Simulation summary

| Compound | Symmetry | System | Theory | Remark | Result |
|---|---|---|---|---|---|
| MgCl2 (10-14) | - | reaction Mg* + 2 Cl* + DME(g) → Mg vacancy + MgCl2(DME)(g) (DME = 1,2-dimethoxyethane) at a top Mg atom (originally bonded to 5 Cl), A = 1.56 nm² per surface cell | HSE06-D3(BJ)//r2SCAN+rVV10 | not checked against measurements | overall energy of reaction per atom etched 1.67 eV |
| wurtzite Al0.67Sc0.33N with B on 8.33% of the cation sites | - | (0001) film at +3% biaxial strain, one quasi-random Al28Sc16B4N48 cell | r2SCAN+rVV10 | - | effective coordination number of N 3.2; average bond length of N 1.866 Å |
| the reaction Ti(N(CH3)2)2(NH2)* → Ti(N(CH3)2)2(NH)* + H* on N/Ti-terminated TiN(100) | - | - | RPBE//rev-vdW-DF2 | - | activation barrier relative to the adsorbed reactant 0.72 eV |
| grain-boundary diffusion of B along the Σ11 (113)[1-10] symmetric tilt boundary of fcc Rh | - | - | RPBE | the same calculation in r2SCAN missed its lab check | segregation energy referenced to the solute's lowest-energy site in bulk Rh (negative values favor segregation) -0.75 eV |
| AlH(CH3)2 adsorbed on Al-terminated Al3Ta(110) | - | - | rev-vdW-DF2 | - | ΔZPVE on adsorption 0.06 eV; net adsorbate charge (Bader partitioning of the electron density) -0.86 e; work-function difference between the surface with and without the adsorbate, one adsorbate per 1.4 nm² -0.07 eV; highest-frequency harmonic mode of the adsorbate 2998 cm-1 |
| amorphous-phase In2O3 | - | O atom (bonded to 4 In; 3.92 Å from the defect) at interstitial H (charge -1; as H on metal; nearest metals In at 1.8 Å, In at 2.0 Å, In at 2.5 Å, In at 3.3 Å and In at 3.7 Å) | LAK on r2SCAN geometries | such values missed their lab check; a learned potential made the glass; usually not the lowest form at this charge | C_Q(¹⁷O) -2.43 MHz |
| bare C54-TiSi2(001) | - | B atom (in B2H6; bonded to 4 H, and to Ti of the surface) of reacted B2H6 (rearranged), coverage 0.64 per nm² | RPBE ΔSCF on r2SCAN+rVV10 geometries | its lab check passed, but had no case like this; the thin slab distorts; the surface is metastable, as it has a lower form; other products may be lower | BE(B 1s) relative to the Fermi edge with single-line experimental calibration 189.37 eV |
| N_O in amorphous In-Ga-Zn-O (In:Ga:Zn = 1:2:1) | - | O site originally coordinated by Ga (1.84 Å), Zn (1.92 Å) and In (2.10 Å), E_F at the CBM, referenced to ½N2 and ½O2 | HISS | a learned potential made the glass; not checked against measurements, and a related check on crystals missed; one site in one model; includes a lasting rearrangement of the glass | ΔE_f (charge -1) 3.63 eV |
| monoclinic InGaZnO4 | P2/m | silver substitutional on gallium, cations ordered, energetically most favourable configuration at each charge | DD-r2SCAN | the supercell may bias an open shell's anisotropy; not checked against measurements | ∂E^f/∂ε_biax, (001) plane, tensile ε > 0, q = -1, E_F = VBM -201 meV/%; dE_f/dε (uniaxial stress ∥ [100], tensile ε > 0, q = -1, E_F = E_VBM) -34 meV/% |
| zincblende AlP | - | chlorine interstitial, using elemental reference phases for the atomic chemical potentials | rev-vdW-DF2 with HSE06 band edges | a lower state may be missing; not checked against measurements | defect formation enthalpy with the Fermi energy at midgap 1.44 eV; equilibrium charge state for a mid-gap Fermi level 1 e |
| gas-phase ion-pair formation e⁻ + InH(OiPr) → In(OiPr)⁺ + H⁻ + e⁻ | - | - | ωB97M-V//ωB97X-D3(BJ) | not checked against measurements | thermochemical threshold at 0 K 8.33 eV |
| Ga–P bond cleavage in Ga(OH)2(H2O)-PH2 (a cluster model of GaP) by HF in aqueous solution | - | no further explicit waters, etchant at 1 mol/L, a path on which the metal first binds the new group | ωB97M-V/SMD//B3LYP-D4 | this method missed its lab check; the metal has fewer neighbors than in many solids, so may react far more easily than its film; the metal may hold too few waters; ωB97M-V's barriers on metals are below measured ones | electronic part (gas phase) of the Gibbs activation barrier at 25 °C 105.4 kJ/mol; solvation contribution to the Gibbs free energy of activation (implicit solvent, 25 °C) -11.3 kJ/mol; vibrational zero-point term in the activation Gibbs energy at T = 25 °C -14.9 kJ/mol; thermal enthalpy contribution to ΔG‡ at 25 °C -1.8 kJ/mol; ΔG‡ − ΔH‡ at 25 °C (entropic term, −TΔS‡) 3.6 kJ/mol |
| antipolar orthorhombic Pbca Hf0.5Zr0.5O2 with a lanthanum cation fraction of 6.25% and a compensating oxygen-vacancy concentration of 1.56% of O sites | - | polar-phase (111) in-plane lattice, ε_∥ = 0%, this phase in its lowest-energy epitaxial orientation, single quasirandom Hf15Zr15La2O63 supercell | DFT-LDA | not checked against measurements | film energy relative to the polar orthorhombic phase (Pca2_1) film -9.7 meV per formula unit |
| free pair of neutral helium and krypton atoms | - | state: lowest found, energy reference: free atoms | scalar-relativistic ωB97M-V | the same calculation in r2SCAN missed its lab check on noble gases' repulsion below 80 eV | potential energy of interaction with the atoms 0.07 Å apart 8678.3 eV; potential energy of interaction with the atoms 0.1 Å apart 5087.8 eV; potential energy of interaction with the atoms 0.125 Å apart 3542.8 eV; potential energy of interaction with the atoms 0.15 Å apart 2573.7 eV; potential energy of interaction with the atoms 0.2 Å apart 1477.4 eV; potential energy of interaction with the atoms 0.25 Å apart 928.2 eV |
| hexagonal YRh5 | P6/mmm | r2SCAN-optimized geometry | r2SCAN+SOC + Boltzmann transport with a constant mean free path | the same calculation in r2SCAN missed its lab check | weak-field ordinary Hall coefficient at 295 K with the magnetic field along the a axis 0.708 ×10⁻¹⁰ m³/C; weak-field ordinary Hall constant at 295 K for a c-axis field (positive if hole-like) 0.965 ×10⁻¹⁰ m³/C; ordinary Hall coefficient R_0 in the weak-field limit at 295 K, averaged over directions (negative for electron-like carriers) 0.794 ×10⁻¹⁰ m³/C |
| gas-phase reaction Mo(CO)5 + Si(OH)(NH2)3 → MoH(OSi(NH2)3)(CO)5 | - | second reactant: a molecular model of a silanol on nitride; surface modeled: silicon nitride | r2SCAN-D4//ωB97X-D3(BJ) | not checked against measurements | H(TS) − H(separated reactants) at 298 K on the singlet (S = 0) surface 70.0 kJ/mol |